{"formula": "ZnO(000-1) with an Yb3Si5 overlayer", "xc": "r2SCAN", "interfacial energy σ [J/m2]": -2.96}
{"formula": "1T-TaSe2/monolayer PbI2", "xc": "r2SCAN+rVV10 with HSE06 band edges", "remark": "this method failed a lab check: a barrier's change between two contacts, against spectra", "p-type SBH [eV]": 1.822}
{"formula": "GaSe/GaTe heterobilayer", "xc": "HSE06 with r2SCAN's spin-orbit shift", "calculated band gap Eg of GaTe [eV]": 2.105, "calculated band gap Eg of GaSe [eV]": 2.983}
{"formula": "F-43m InP(110) on Fd-3m Ge(110), fit 3", "xc": "r2SCAN+rVV10", "W_sep [J/m2]": 1.55, "minimum film–substrate interatomic distance [angstrom]": 2.37, "interface dipole energy [eV]": 0.00}
{"formula": "MoN(10-10)/cubic ZnS(110) stack", "xc": "r2SCAN+rVV10", "shortest distance across the interface [angstrom]": 1.95, "interface dipole potential [eV]": 0.65}
{"formula": "CuAu(101) on Ta2O5(100) (B-type pentoxide structure)", "xc": "r2SCAN+rVV10", "remark": "this method failed a lab check: a work of adhesion's change between two substrates", "W_sep [J/m2]": 0.83, "Wad (capped at 2γ_metal) [J/m2]": 0.83, "contact angle [deg]": 114}
{"formula": "YPb3 on 3C-SiC(001)", "xc": "r2SCAN with HSE06 band edges", "remark": "this method failed its lab check", "n-type SBH [eV]": 0.37, "p-type SBH [eV]": 1.85}
{"formula": "Nb(110) on a Mg-terminated KMgF3(001) substrate", "xc": "r2SCAN+rVV10", "interlayer distance at the interface [angstrom]": 2.47}
{"formula": "monoclinic Ga2O3(100)/AlInAs2(001) [zincblende (100)] stack", "xc": "r2SCAN+rVV10", "W_sep [J/m2]": 0.57, "shortest distance across the interface [angstrom]": 2.30, "interface dipole potential [eV]": -0.10}
{"formula": "Ho(10-10)/Ga2AsP(001) [zincblende (100)] stack", "xc": "r2SCAN+rVV10", "remark": "this method failed a lab check: work of separation", "W_sep [J/m2]": 2.91}
{"formula": "Cs2PbCl6(110)/rhombohedral GeTe(11-20) heterojunction", "xc": "r2SCAN+rVV10 with HSE06 band edges", "valence band offset Ev(Cs2PbCl6) − Ev(GeTe) [eV]": -2.79, "conduction band offset Ec(Cs2PbCl6) − Ec(GeTe) [eV]": -1.08}
{"formula": "crystalline Ru3W in contact with Al2O3, interfacial oxygen 2 nm⁻²", "xc": "r2SCAN", "remark": "a learned potential made the glass; this method failed its lab check", "metal gate effective work function [eV]": 4.739}
{"formula": "Pnma SrTa2O6(101) on Fm-3m Cs2TeCl6(111)", "xc": "r2SCAN+rVV10", "W_sep [J/m2]": 0.61, "shortest distance across the interface [angstrom]": 2.89, "interface dipole potential [eV]": -0.63}
{"formula": "MoSeS/ZrS2 heterobilayer", "xc": "HSE06 with r2SCAN's spin-orbit shift", "calculated band gap Eg of ZrS2 [eV]": 1.981, "calculated band gap Eg of MoSeS [eV]": 1.938}
{"formula": "6H-SiC(000-1) with an ErPt2 overlayer", "xc": "r2SCAN", "interfacial energy σ [J/m2]": 1.06}
{"formula": "MoO3(100)/LaOS(110) stack", "xc": "r2SCAN+rVV10", "W_sep [J/m2]": 0.53, "shortest distance across the interface [angstrom]": 2.42, "interface dipole potential [eV]": 2.81}
{"formula": "MoP(10-10) on ZrSe3(001)", "xc": "r2SCAN+rVV10 with HSE06 band edges", "remark": "this method failed a lab check: a barrier's change between two metals on one substrate", "n-type SBH [eV]": 0.41, "p-type SBH [eV]": 0.54}
{"formula": "P-3m1 CaMg2Sb2(10-11) on Fm-3m MgO(100)", "xc": "r2SCAN+rVV10", "W_sep [J/m2]": 0.49, "shortest distance across the interface [angstrom]": 2.02, "interface dipole potential [eV]": 0.44}
{"formula": "P63mc ZnO(10-10) on P4/mbm RbAlF4(100)", "xc": "r2SCAN+rVV10", "W_sep [J/m2]": 0.87, "shortest distance across the interface [angstrom]": 1.90, "interface dipole potential [eV]": -0.16}
{"formula": "NdSe(100)/LiPd(10-10) stack", "xc": "r2SCAN+rVV10", "shortest distance across the interface [angstrom]": 2.67}
{"formula": "ScNi2(111)/TaO2(100) stack", "xc": "r2SCAN+rVV10", "W_sep [J/m2]": 2.78, "shortest distance across the interface [angstrom]": 2.02, "work function of ScNi2 minus that of TaO2 [eV]": -0.78}
{"formula": "Pm-3m FeCo(110) on P-6m2 InSe(0001)", "xc": "r2SCAN+rVV10 with HSE06 band edges", "remark": "this method failed a lab check: a barrier's change between two metals on one substrate", "n-type SBH [eV]": 0.58, "p-type SBH [eV]": 0.53}
{"formula": "AlAs(110)/LaFeO3(100) heterojunction", "xc": "r2SCAN+rVV10 with HSE06 band edges", "valence band offset Ev(AlAs) − Ev(LaFeO3) [eV]": 2.54, "conduction band offset Ec(AlAs) − Ec(LaFeO3) [eV]": 0.86}
{"formula": "InGaP2(100) [zincblende (110)]/AgAlSe2(110) heterojunction, coincidence cell 2", "xc": "r2SCAN+rVV10", "remark": "this method missed its lab check", "valence band offset Ev(InGaP2) − Ev(AgAlSe2) [eV]": 0.67, "conduction band offset Ec(InGaP2) − Ec(AgAlSe2) [eV]": 0.28}